Computed values

isolated slab with 5 metal-atom layers built from bulk P42/nmc Hf0.5Zr0.5O2 in the (101) orientation, hkl relative to a 3.6 Å × 3.6 Å × 5.2 Å cell, alternating Hf and Zr cation planes, each surface covered with 5 H2O per 45 Å² cell by r2SCAN+rVV10 (remark: not checked against measurements; some molecules are loosely bound and turn easily; sensitive to the arrangement of H) → ⟨d_bond⟩ in cation layer 1 from the higher-E_vac face 2.112 Å, ⟨d_bond⟩ in cation layer 2 from the higher-E_vac face 2.131 Å, ⟨d_bond⟩ in cation layer 3 from the higher-E_vac face 2.142 Å, ⟨d_bond⟩ in cation layer 4 from the higher-E_vac face 2.144 Å, ⟨d_bond⟩ in cation layer 5 from the higher-E_vac face 2.125 Å
H abstraction from Mo(acac)3* by the Mo(110) surface to form Mo(CH3C(O)CC(CH3)O)(acac)2* and H*, acac: acetylacetonate by rev-vdW-DF2 (remark: this method puts whole depositions too far uphill) → reaction energy E_rxn, non-interacting separate adsorbates -0.32 eV
boron nitride (BN) (space group F-43m), P(B) center, net charge +2 e by HSE → P-N bond length (4 nearest N atoms) 1.62 Å, harmonic phosphorus–nitrogen stretch constant for the 4 closest nitrogen atoms 25.5 eV/Å²
H-passivated Si(100)-2×1 with each dimer atom bonded to one H, tricarbonyl(cycloheptatriene)molybdenum adsorbed, simulation cell cross-section 1.18 nm² by HSE06-D3(BJ)//r2SCAN+rVV10 (remark: not checked against measurements) → molecular adsorption energy (negative if bound) -0.68 eV
wurtzite BeO (space group P63mc), In on Be's site, charge +1, no free-carrier scattering, averaged over directions by HSE06 (partly with r2SCAN force constants) + T-matrix and Boltzmann transport (remark: the same calculation in r2SCAN missed its lab check on dopants that give free carriers; the defect's scattering is probably a little low; from a small supercell, whose images affect the defect strongly) → phonon thermal conductivity at 300 K and a defect density of 1 × 10¹⁷ cm⁻³ 381 W/m·K, κL at 300 K with 1 × 10¹⁸ defects/cm³ 371 W/m·K, phonon thermal conductivity at 300 K and a defect density of 1 × 10¹⁹ cm⁻³ 317 W/m·K, lattice thermal conductivity κL (300 K, 1e20 defects/cm³) 156 W/m·K, κph (T = 300 K, n_def = 1 × 10²¹ cm⁻³) 35.1 W/m·K
substitutional Ge at the Cu site 3.5 Å below the Al-terminated θ-CuAl2(001) surface by rev-vdW-DF2 (remark: this method missed its lab check on pure metals) → ΔE_sub (Ge from Ge(s), Cu to Cu(s)) 1.21 eV
zircon-type hafnium silicate, Al(i) diffusion, path: the lowest for long-range travel along one line, charge +3 by HSE (remark: not checked against measurements) → lowest principal value of the elastic dipole difference, saddle point minus orientation-averaged ground state (positive = expansive) 0.5 eV, ΔP2 (ΔP1 ≤ ΔP2 ≤ ΔP3), principal values of the saddle-point elastic dipole minus the orientation-averaged ground-state dipole, positive = expansive 4.3 eV, maximum eigenvalue of the elastic dipole difference P_saddle − ⟨Pgs⟩, with ⟨ ⟩ the average over orientations (positive = expansive) 4.6 eV
LaF3(0001) surface, reaction La* + 3 F* + 2 Hacac(g) → La vacancy + LaF(acac)2(g) + 2 HF(g) at a top La atom (originally bonded to 9 F), 1.33 nm^2 surface supercell by ωB97M-V//r2SCAN+rVV10 (remark: r2SCAN+rVV10 missed its lab check on which materials etch) → overall reaction energy per removed atom 5.66 eV
an O vacancy in amorphous InGaZnO4 (cooled at 270 K/ps), 168-atom sample no. 6 by DD-PBE0 (remark: a learned potential made the glass; not checked against measurements) → defect level +2/0 below EC (positive = below the CBM), with each charge state at its minimum-energy site 0.22 eV
(101)-oriented α-cristobalite SiO2 with a single-silanol surface concentration of 4.9 × 10¹⁴ cm⁻², O atom (in a molecule with no bond to the surface; bonded to C and Si; accepting an H bond from O; one of 3 alike) of intact adsorbed SiPh(OMe)3, 0.61 nm⁻² coverage by r2SCAN ΔSCF on r2SCAN+rVV10 geometries (remark: its lab check passed, but had no case like this) → O 1s XPS peak position on a binding-energy scale zeroed at the adsorbate-free surface's vacuum level and calibrated with one measured line 538.58 eV, O 1s core-level shift with respect to the substrate line 0.61 eV, initial-state O 1s chemical shift referenced to the substrate signal 0.70 eV, O 1s final-state shift vs. the substrate line -0.09 eV
Al2O3/cation-terminated In0.5Ga0.5As(001), O atom (bonded to 3 Al at 1.75 to 1.87 Å; 1.4 Å into the amorphous Al2O3 from the interface) in a stack by PBEsol ΔSCF on HSE06 geometries (remark: atoms' shifts narrowly missed their lab check; one small model of the interface; the alloy is an ordered stand-in) → O 1s core-level shift with respect to the mean binding energy in the a-Al2O3 interior -0.71 eV, O 1s XPS shift (initial-state part, referenced to the average peak position inside the amorphous Al2O3 film) -0.34 eV, final-state screening component of the O 1s XPS shift from the mean line in the bulk-like region of the amorphous Al2O3 -0.37 eV
Cu(111) (clean surface), reaction Hf(NMe2)4 → Hf(NMe2)3* + NMe2* (Hf(NMe2)4 = tetrakis(dimethylamido)hafnium) at a full inhibitor layer of methanethiol (bound by MeSH → CH3S* + ½ H2; 6.1 per nm²), in-plane cell area 1.48 nm², pressure of the gas 10 Pa by transition-state theory on optB88-vdW//r2SCAN+rVV10 (remark: not checked against measurements; a surface atom is drawn up, over an unknown barrier; an unconfirmed saddle; with estimated vibrations) → lg(k/s⁻¹) for the reaction starting from the adsorbed state, 250 °C -9.4
the gas-phase dissociative ionization e⁻ + CaMe2 → CaMe⁺ + CH3 + 2 e⁻ by PBE0-D3(BJ)//ωB97X-D3(BJ) (remark: not checked against measurements) → thermodynamic threshold energy at 0 K 7.49 eV
isolated Na⁰–Pt⁰ atom pair, lowest-energy state found, with respect to the isolated atoms by scalar-relativistic CCSD(T) (remark: not checked against measurements; less sure, as one determinant describes the pair poorly) → interaction energy at a separation of 0.8 Å 254.3 eV
one Pt atom on freestanding graphene with a single C vacancy surrounded by 3 substitutional N atoms in place of its rim atoms by r2SCAN+rVV10 (remark: this method missed its lab check) → binding energy at the most stable site, relative to the free atom (positive = bound) 3.34 eV, ETS (through-sheet penetration, free atom = 0) -0.95 eV, energy change on moving one Pt atom from the bulk to its most stable site 2.77 eV, energy relative to bulk Pt at the transition state for passing through 5.16 eV, ΔE_min (ref. adatom on pristine sheet) -1.59 eV, energy at the through-sheet saddle point with respect to an adatom on the defect-free sheet 0.80 eV
gas-phase reaction InMe2Cl + NH3 → InMe2(NH2) + HCl by ωB97M-V//PBE0-D3(BJ) (remark: not checked against measurements) → ΔH_rxn at 298 K 117.6 kJ/mol, reaction Gibbs energy, ΔrG, at T = 298 K and p = 1 bar 116 kJ/mol, reaction Gibbs energy, ΔrG, at T = 500 K and p = 1 bar 115 kJ/mol, reaction Gibbs energy, ΔrG, at T = 700 K and p = 1 bar 114 kJ/mol
bare monoclinic HfO2(-111), C atom (bonded to H and 2 O, and to O of the surface) of intact adsorbed HCOOH, coverage 0.76 per nm² by r2SCAN on r2SCAN+rVV10 geometries (remark: at best metastable, as a reacted form is lower) → Q_Bader of C (ground state) 1.59 e, QTAIM charge of C in the presence of the core hole, including the hole's charge 0.48 e, Bader electrons gained by the adsorbate upon core-hole creation (overestimates the charge transfer) 0.74
amorphous In-Zn oxide (In:Zn = 1:3), Zn atom (bonded to 5 O; 2.34 Å from the defect) at interstitial H (charge +1; as a hydroxyl; nearest metals Zn at 2.3 Å, Zn at 2.3 Å, Zn at 2.5 Å, Zn at 2.5 Å and In at 2.6 Å) by LAK on r2SCAN geometries (remark: such values missed their lab check; a learned potential made the glass; the sign means little, as η is near 1) → nuclear quadrupole coupling constant C_Q of ⁶⁷Zn -19.0 MHz
aqueous conversion of [WO2(C2O4)(OH)2]²⁻ (distorted octahedral, singlet, ligand bound by 2 carboxyl O) to [WO3(C2O4)]²⁻ (trigonal bipyramidal, singlet, ligand bound by 2 carboxyl O), balanced by liquid water; ligand, in any protonation state: oxalate by LC-ωPBE-D3(BJ)/SMD//B3LYP-D4 with no outer waters (remark: not checked against measurements) → standard ΔG at 25 °C 14.1 kJ/mol
InP:Ge (F-43m, N_Ge = 7.3×10²⁰ cm⁻³, 3.7% of In sites), periodically arranged neutral impurities, cell dimensions from r2SCAN+rVV10 for the undoped crystal, no spin-orbit interaction by LAK on r2SCAN geometries (remark: not checked against measurements; its carriers are neither clearly free nor bound) → shift of the valence band maximum on doping, referenced to the host atomic cores -0.033 eV, Bloch spectral weight of the VB edge 98 %, Ge character of the VBM 0.3 %
gaseous GeF4(py), name: tetrafluoro(pyridine)germanium by binary-encounter-Bethe (BEB) theory on Hartree-Fock orbitals with an ωB97M-V threshold (remark: not checked against measurements) → total electron-impact ionization cross section at 100 eV 16.2 Å², total electron-impact ionization cross section at 200 eV 14.1 Å², total electron-impact ionization cross section at 500 eV 8.94 Å², total electron-impact ionization cross section at 1000 eV 5.59 Å²
Ru(0001) (clean surface), reaction [C5H6O2]H* + Hf(MeCp)2Me(OMe) → [C5H6O2]Hf(MeCp)2(OMe)* + CH4 (Hf(MeCp)2Me(OMe) = methoxo(methyl)bis(methylcyclopentadienyl)hafnium) at a full inhibitor layer of acetylacetone (enol) (bound by Hacac → C5H7O2* + ½ H2; 2.5 per nm²), in-plane cell area 1.57 nm², pressure of the gas 10 Pa by transition-state theory on optB88-vdW//r2SCAN+rVV10 (remark: not checked against measurements; with estimated vibrations) → Ea(from adsorbed state, 250 °C) in the Arrhenius rate law 1.08 eV, lg(k/s⁻¹) for the reaction starting from the adsorbed state, 250 °C 0.1, log10 of the backward rate constant (s⁻¹) at 250 °C -6.5, Arrhenius-form activation energy for release of the gaseous product from the surface at 250 °C 0.49 eV, lg(k_des/s⁻¹) for gaseous product desorption, T = 250 °C 10.6, decadic logarithm of the reaction probability per incident molecule at 250 °C -8.2
dissociation of adsorbed cyclo[CCHCHCHCH] into cyclo[CCCHCHCH]* and H* on Ni/Si-terminated NiSi(111) by r2SCAN+rVV10//rev-vdW-DF2 (remark: the same calculation in rev-vdW-DF2 missed its lab check) → barrier height from the adsorbed reactant to the transition state 0.93 eV
wurtzite ZnO (space group P63mc), F on O's site next to a vacancy of Zn, charge +1, spin 1, about Cs symmetry, nucleus: O with 3 Zn at 1.90 Å, 3.43 Å from the atom with the most spin by HSE → p-orbital spin population in the atom's PAW sphere 0.055 electrons
clean bixbyite In2O3(111), reaction In* + NbCl5(g) → [1 Nb in In's place, with 2 Cl adsorbed]* + InCl3(g) at a top In atom (originally bonded to 5 O), 1.78 nm^2 surface supercell by r2SCAN+rVV10 (remark: not checked against measurements) → reaction energy of the conversion -3.88 eV
gas-phase dissociative electron attachment e⁻ + HfCl3(StBu) → HfCl3⁻ + StBu by PBE0-D3(BJ)//ωB97X-D3(BJ) (remark: not checked against measurements) → thermodynamic threshold energy at 0 K 2.73 eV
the aqueous cleavage of the Ta-N bond of TaO(OH)2-NHTaO(OH)2 (a cluster model of the oxidised surface of a nitride of Ta) by HF2⁻, 3 further explicit waters, etchant at 1 mol/L, a path on which the metal first binds the new group by ωB97M-V/SMD//B3LYP-D4 (remark: this method missed its lab check; the change with temperature is unreliable; the metal has fewer neighbors than in many solids, so may react far more easily than its film; the metal may hold too few waters; ωB97M-V's barriers on metals are below measured ones; forms with a further bridge, which can be much lower, were left out) → free energy of activation ΔG_act (80 °C, max. rise from reactants or any prior minimum) 52.5 kJ/mol, log10 of the Eyring rate constant per bond (s⁻¹) at 80 °C and 1 M etchant 5.1
SnF4(001), ligand transfer F* + TiCl4 → Cl* + TiFCl3, which hands Cl to a top Sn atom (originally bonded to 6 F), 1.65 nm² cell by rev-vdW-DF2//r2SCAN+rVV10 (remark: r2SCAN+rVV10 missed its lab check on barriers) → forward activation barrier starting from the adsorbed reactant 0.27 eV, energy of the transition state relative to the isolated reactants 0.02 eV, reverse barrier from the adsorbed products 0.93 eV, highest overall barrier between any state and a later state, with the desorption step counted 0.36 eV
pristine InP (110) facet, N atom (in C2H6N; bonded to 2 C, and to In of the surface) of the adsorbed product of the step SiMe3(NMe2) → SiMe3* + NMe2*, 0.68 nm⁻² coverage by PBEsol ΔSCF on r2SCAN+rVV10 geometries (remark: not checked against measurements; the product may have lower forms) → N 1s core-level shift relative to N bonded to 2 C and one Si in gas-phase SiMe3(NMe2) -1.98 eV
a-InZnO (In:Zn = 2:1), O atom (bonded to 2 In and 1 Zn; 3.58 Å from the defect) at interstitial H (charge -1; as H on metal; nearest metals In at 1.8 Å, In at 1.9 Å, Zn at 2.9 Å, In at 3.0 Å and Zn at 3.4 Å) by LAK on r2SCAN geometries (remark: such values missed their lab check; a learned potential made the glass; usually not the lowest form at this charge) → C_Q (e²qQ/h) of ¹⁷O 4.80 MHz
shorted PbTiO3 FeCAP (P4mm phase, (001) orientation) with SrO-terminated SrNbO3(001) on both sides, 17 cation-containing layers, TiO2 facing the electrodes, cubic SrNbO3 perovskite strained into registry with the film, atomically abrupt, monodomain by PBEsol on r2SCAN+rVV10 geometries (remark: the same calculation in r2SCAN+rVV10 missed its lab check; sensitive to the k-mesh; carriers spilled into the film in r2SCAN+rVV10, so barriers and fields reflect a pinned band edge, not the interface; includes any change in the interface's bonding) → change in electron barrier height on polarisation reversal (pointing away from the electrode minus towards it) 0.53 eV
lone lithium (Li) atom on free-standing monolayer hexagonal BN with a single B vacancy whose 3 surrounding atoms are O-substituted by RPBE on r2SCAN+rVV10 geometries (remark: the same calculation in r2SCAN+rVV10 missed its lab check) → binding energy at the most stable site, relative to the free atom (positive = bound) 0.71 eV, ETS (through-sheet penetration, free atom = 0) 0.35 eV, ΔE_min (ref. adatom on pristine sheet) -0.77 eV, energy at the through-sheet saddle point with respect to an adatom on the defect-free sheet 0.28 eV